Ru_4 cluster on α-cristobalite SiO2(101) (2.4 OSiMe3/nm², 2.4 OH/nm²), lowest-energy geometry found, no chemical reaction with the support; HSE06+D3(BJ)//r2SCAN+rVV10 (remark: the same calculation in r2SCAN+rVV10 missed its lab check; may include a change of the surface itself; an atom lies within the surface; rests on an intact structure that is metastable against reacting with the surface); average adatom–adatom binding energy per atom of the cluster, isolated-adatom reference (positive = attractive): 1.81 eV; energy cost of dividing into two surface-bound clusters with 2 and 2 atoms: 3.64 eV
MgO, point defect Cd_Mg, M_tot = 1 μ_B at q = +1, M_tot = 0 μ_B at q = 0; DD-r2SCAN; generalized coordinate change ΔQ, charge states +1/0: 1.02 amu^½ Å; largest atom displacement on changing charge state, +1/0: 0.08 Å
HfZrO4 [P21], Mn on Hf's site, an ordered alloy; DD-RSH-CAM (remark: a charge may not be stable; the carriers may be the host's own; this method missed its lab check); minimum stable charge state: -3 e
BN [F-43m], Fe on B's site, charge -2, 3 unpaired electrons; HSE06 (partly with r2SCAN force constants) + T-matrix (remark: not checked against measurements; the defect's scattering is probably a little low; a charged defect's resonance can depend on the cell's size; leaves out scattering by the defect's spin or reorientation; from a small supercell, whose images affect the defect strongly); lowest phonon resonance frequency (sharp or broad resonance) in the scattering phase shifts: 6.9 THz
amorphous phase of In-Ga-Zn-O with 2:1:3 cation stoichiometry, O atom (bonded to 1 In and 2 Ga; 2.53 Å from the defect) at interstitial H (charge -1; as H on metal; nearest metals Zn at 1.7 Å, Ga at 1.8 Å, In at 2.6 Å, Ga at 3.0 Å and Zn at 3.0 Å); r2SCAN (remark: not checked against measurements; a learned potential made the glass; usually not the lowest form at this charge; without the cell's charged background, about 0.2 eV higher per unit of positive charge; with the core hole its sign may differ); initial-state O 1s core-level binding energy shift relative to the O average in the defect-free film: -0.26 eV; initial-state O 1s core-level binding energy shift relative to the same atom in the defect-free structure: -0.32 eV
Ru diffusion along the Mo(110)/Ti-terminated TiN(111) coincidence interface, 14:13 coincidence cell, rotation angle 0.8°, TiN strained by 0.2% and -2.7%; RPBE (remark: the same calculation in r2SCAN missed its lab check; an idealized interface); diffusion activation energy along [-111], including any defect formation: 3.61 eV; diffusion activation energy along [1-12], including any defect formation: 3.61 eV
bilayer of GaSe-type Ga2SSe (Se-Ga-Ga-S from the bottom) on PtSe2 in AbC AccA stacking, sites labeled bottom to top, uppercase for anions and lowercase for cations, strained to the same lattice parameter; HSE06 on r2SCAN+rVV10 geometries (remark: not checked against measurements); computed bandgap energy: 1.88 eV
pristine Ir(111) slab, band of the bend of CH bonded to two C and Ir (the 2nd highest in wavenumber of 5 such; one mode per cell) at the reacting site after the step RuCp2 → Ru(C5H5)* + C5H5*, 1.0 nm² surface cell; PBEsol (remark: not checked against measurements; the product may have lower forms); IR intensity per cell with the field normal to the surface: 0.0 km/mol
single W adatom on 4% biaxially tensile-strained freestanding monolayer 2H-WS2; dielectric-dependent range-separated hybrid r2SCAN (remark: the adatom has sunk in, nearly as a split interstitial; the same atoms are lower as another defect; such values missed their lab check); (+/0) defect level above the top of the valence band: 0.36 eV; (+/0) defect level below the bottom of the conduction band: 1.54 eV; vacuum-aligned ε(+1/0): -5.80 eV; (0/-) defect level above the top of the valence band: 1.72 eV; (0/-) defect level below the bottom of the conduction band: 0.19 eV; vacuum-aligned ε(0/-1): -4.45 eV
amorphous In-Ga-Zn oxide (In:Ga:Zn = 2:3:1), O atom (bonded to 2 In and 1 Ga; 3.11 Å from the defect) at interstitial H (charge -1; as a hydroxyl; nearest metals Ga at 2.3 Å, Zn at 2.5 Å, Zn at 2.8 Å, Ga at 2.9 Å and In at 2.9 Å); HSE06 on r2SCAN geometries (remark: such values missed their lab check; a learned potential made the glass; it may ionize in a larger cell; metals trap two of the electrons, and in HSE06 such forms are almost never as stable as charge +1); ¹⁷O C_Q: 5.87 MHz
HfO2(-111) (monoclinic, clean surface), surface O atom (bonded to 2 Hf, and to Hf of the adsorbate; 0.1 Å above the adsorbate-free surface's top heavy atom) beside intact adsorbed HfI4, θ = 0.76 nm⁻²; PBEsol ΔSCF on r2SCAN+rVV10 geometries (remark: its lab check passed, but had no case like this); BE(O 1s) relative to E_vac of the surface prior to adsorption (single-line experimental calibration): 535.70 eV; O 1s binding energy shift relative to the substrate peak: 0.05 eV
the aqueous cleavage of the Hf-O bond of Hf(OH)3-OHf(OH)3 (a cluster model of HfO2) by water, 2 further explicit waters, in pure water, hydrolysis; ωB97M-V/SMD//B3LYP-D4 (remark: this method missed its lab check; the change with temperature is unreliable; the metal has fewer neighbors than in many solids, so may react far more easily than its film; the metal may hold too few waters; ωB97M-V's barriers on metals are below measured ones; forms with a further bridge, which can be much lower, were left out); ΔG‡(80 °C, largest rise from reactants or any earlier minimum): 53.8 kJ/mol; base-10 logarithm of the per-bond Eyring rate (s⁻¹) in neat water at 80 °C: 4.9; ΔG‡(160 °C, largest rise from reactants or any earlier minimum): 54.8 kJ/mol; base-10 logarithm of the per-bond Eyring rate (s⁻¹) in neat water at 160 °C: 6.3